| Formula | System | Method | Remark | Mean bond length ⟨r⟩ of the stretching bonds [Å] |
|---|---|---|---|---|
| OH-terminated α-cristobalite SiO2(101) with 4.9 single Si-OH groups per nm² | band of the O-H stretch of OH bonded to Si (the lower in wavenumber of 2 such; 2 modes per cell) at the reacting site after the step O-HfCl3* + Me2NNH2 → O-HfCl2(NHNMe2)* + HCl (earlier: HfCl4 binds at O-H and loses Cl as HCl), 1.6 nm² cell | rev-vdW-DF2 | the product may have lower forms | 0.973 |